DFT results

When a (110) surface slab of ordered CaSnAs₀.₅P₀.₅ (around 12 angstroms thick, outermost calcium swapped out for barium) is calculated with DFT-HSE06, the density of states N(E) averaged over approximately E_F ± 0.2 eV is 0.212 states/eV per atom.

When the (010) facet of AgGa₂Al₃ [#12] (film thickness 4.3 Å) is calculated with mBEEF (remark: doubtful), the density of states N(E) averaged over approximately E_F ± 0.2 eV is 0.411 states/eV per atom.

When Hf₂NbC₃ [#139] is calculated with DFT (LDA), the density of states N(E) averaged over approximately E_F ± 0.2 eV is 0.246 states/eV per atom.

We ran DFT (LDA) on the (101̄0) facet of hP6-WB₂ (film thickness 5.0 Å) and found that its density of states N(E) averaged over approximately E_F ± 0.2 eV is 0.499 states/eV per atom.

When LaCo₂Zn₅ [#71] is calculated with DFT-HSE06, the density of states N(E) averaged over approximately E_F ± 0.2 eV is 0.391 states/eV per atom.

We ran DFT-r2SCAN on YbAu3 [Pmmn] (remark: doubtful) and found that its density of states N(E) averaged over approximately E_F ± 0.2 eV is 2.219 states/eV per atom.

When C40 VSi2 [P6222] is calculated with OFR2, the density of states N(E) averaged over approximately E_F ± 0.2 eV is 0.565 states/eV per atom.

When SrCuZnGe2 [P4/nmm] is calculated with DFT-PBEsol (remark: doubtful), the density of states N(E) averaged over approximately E_F ± 0.2 eV is 0.294 states/eV per atom.

We ran EV93 on ScCoFeGe₂ [#119] and found that its density of states N(E) averaged over approximately E_F ± 0.2 eV is 0.588 states/eV per atom.

We ran DFT (LDA) on the (010) facet of ScPtGa [#62] (film thickness 8.7 Å) and found that its density of states N(E) averaged over approximately E_F ± 0.2 eV is 0.549 states/eV per atom.

We ran DFT-r2SCAN on the (101̄1) facet of La₂Pd₆Al [#166] (film thickness 9.6 Å) and found that its density of states N(E) averaged over approximately E_F ± 0.2 eV is 0.355 states/eV per atom.

When a (10-10) film of YPt2Sn (about 12 Å thick, with Ni for the outermost Pt) is calculated with DFT-HSE06, the density of states N(E) averaged over approximately E_F ± 0.2 eV is 0.305 states/eV per atom.